First-principles data

With r2SCAN ΔSCF on r2SCAN+rVV10 geometries, we obtain for a C atom (in a molecule with no bond to the surface; bonded to 3 H and O; one of 3 alike) of intact adsorbed Si(nPr)(OMe)3 on CH3-terminated amorphous SiO2 (4.1 Si-CH3 nm⁻²) (surface coverage 0.69 nm⁻²) (remark: not checked against measurements; one small patch, and a learned potential made the glass) a core-level C 1s binding-energy shift (relative to C bonded to 3 H and O in gaseous Si(nPr)(OMe)3) of -0.68 eV, an initial-state part of the C 1s shift (relative to C bonded to 3 H and O in gaseous Si(nPr)(OMe)3) of -0.07 eV and a final-state (screening) part of the C 1s shift (relative to C bonded to 3 H and O in gaseous Si(nPr)(OMe)3) of -0.61 eV.